DFT results

We ran TASK on Li_i^0 in rhombohedral BaSrBiSbO6 (R3) (30-atom cell) and found that its calculated maximum bandgap in the neighbourhood of the Fermi energy is 2.288 eV and its calculated ε(lowest unoccupied) − ε(highest occupied) is 0.000 eV. We ran HSE06+SOC on orthorhombic Ba2SiO4 and found that its calculated maximum bandgap in the neighbourhood of the Fermi energy is 6.450 eV and its calculated ε(lowest unoccupied) − ε(highest occupied) is 6.450 eV. When V_Cu^0 in monoclinic KCuH2 (C2/m) (32-atom cell) is calculated with HSE06 hybrid DFT (remark: doubtful: a missing or small moment may come from starting with too little spin, or none), the calculated maximum bandgap in the neighbourhood of the Fermi energy is 1.958 eV, the calculated ε(lowest unoccupied) − ε(highest occupied) is 0.000 eV, the net magnetic moment of the simulation cell (spin only) is 0.000 μB and the highest spin magnetic moment among all atomic sites is 0.000 μB. When V_Cd^0 in monoclinic Rb2Cd2SSe2 (C2/m) (28-atom cell) is calculated with HSE06 hybrid DFT (remark: doubtful: the moment doesn't fit the electron count, so bands are partly filled on this k-mesh), the calculated maximum bandgap in the neighbourhood of the Fermi energy is 1.745 eV, the calculated ε(lowest unoccupied) − ε(highest occupied) is 0.000 eV, the net magnetic moment of the simulation cell (spin only) is 1 μB and the highest spin magnetic moment among all atomic sites is 0.463 μB.